When a neutral Y vacancy in YMn2Ge2 in I4/mmm (calculated in a cell of 25 atoms) is calculated with PBEsol, the density of electronic states g(E) within roughly 0.4 eV on either side of the Fermi level is 0.661 states/eV per atom, the spin polarization near E_F is -17.56 %, the net μ_spin per cell is 19.88 μB and the largest atomic spin magnetic moment is 2.140 μB.

When a neutral He interstitial defect in Sr2Bi2O2Te3 in C2/m (calculated in a cell of 27 atoms) is calculated with HSE06, the calculated max. energy gap near E_F is 1.233 eV and the calculated occupied-unoccupied gap is 1.233 eV.